Computed values

NiSi (Pmmn), -0.75% uniaxial strain along [100] / LDA (VWN) / density of states within about 0.2 eV of the Fermi level: 0.274 states/eV per atom / mean Fermi velocity: 5.895 10⁵ m/s
Li3Ag3Sn2 (Pmm2), +1% biaxial strain in the (001) plane / GGA-PBE / density of states within about 0.2 eV of the Fermi level: 0.265 states/eV per atom / energy relative to the unstrained cell: 0.945 meV/atom / mean in-plane stress, positive in tension: 0.849 GPa